Computed values

At the SevenNet-l3i5 (machine-learned potential) level, Mg8Ni3Rh [C2/m] shows a transverse sound velocity vt of the polycrystalline aggregate of 2.417 km/s and a Debye temperature (elastic) of 313.3 K.
According to HSE06 hybrid DFT, Mg2Cd2ZnS5 [Cm] has a transverse sound velocity vt of the polycrystalline aggregate of 2.478 km/s and a Debye temperature (elastic) of 290.6 K.
At the HSE06 hybrid DFT level, SnGeSi2O8 [Cmm2] shows a transverse sound velocity vt of the polycrystalline aggregate of 5.316 km/s and a Debye temperature (elastic) of 840.5 K.
At the SevenNet-0 (machine-learned potential) level, Sc6Co3IrSn2 [I4mm] shows a transverse sound velocity vt of the polycrystalline aggregate of 2.183 km/s and a Debye temperature (elastic) of 278.2 K.
At the DFT (PBEsol) level, Mg2Cd2HgSe5 [Imm2] shows a transverse sound velocity vt of the polycrystalline aggregate of 1.680 km/s and a Debye temperature (elastic) of 186.8 K.
At the r2SCAN meta-GGA level, Fe6ZnSi [P4/mmm] (remark: doubtful: it relaxed to a cell whose proportions differ from the given one's by over 8%) shows a transverse sound velocity vt of the polycrystalline aggregate of 2.834 km/s and a Debye temperature (elastic) of 417.3 K.
At the DFT (PBEsol) level, Li2YAlSeS3 [Pm] shows a transverse sound velocity vt of the polycrystalline aggregate of 3.158 km/s and a Debye temperature (elastic) of 394.8 K.
According to DFT (PBEsol), Ag3AlGa2Se6 [C2] has a transverse sound velocity vt of the polycrystalline aggregate of 1.812 km/s and a Debye temperature (elastic) of 210.1 K.